crystal  space group  case  method  remark  result  measured
Sc2FeGaC  P4/mmm  -  PET-OMat-S (machine-learned potential)  -  bulk modulus B 123 GPa  -
Cu2CrGaO4  P-3m1  spins parallel  HSE06 hybrid DFT  -  max. atomic spin moment m_s 2.895 μ_B  -
ZrSnSe2S2  P-4  (110) in-plane biaxial strain of +2.4%  optB86b-vdW  -  calculated bandgap energy 0.98 eV  -
Mg2LuTaO6  R3  -  HSEsol  -  calculated minimum direct band gap 6.079 eV  -
ScInS2  P6_3/mmc  (10-10) in-plane biaxial strain of +1%  r2SCAN+rVV10+SOC  -  hole eff. mass (directional harmonic avg.) 0.295 m0; strain energy per atom 1.605 meV atom⁻¹; mean in-plane stress σ_∥ (positive = tensile) 1.144 GPa  -
Rb2BaSn2Se4  C2/m  -  SG4  doubtful: it includes the strain energy of another functional's geometry  heat of formation -1.02 eV atom⁻¹  -
Ti4CdAg  Pmmn  -  MACE-MPA-0 (machine-learned potential)  without LO-TO splitting  ω_max(Γ) 271 1/cm  -
oxygen (O)  Cmcm  starting from the Cmcm structure  rVV10  -  unit cell dimension c 3.088 Å; crystallographic density D_x 2.262 g/cc; mean nearest-neighbour (NN) spacing 1.226 Å; minimum nearest-neighbour distance for O 1.226 Å  O2 (solid): density = 1.4 g/cm³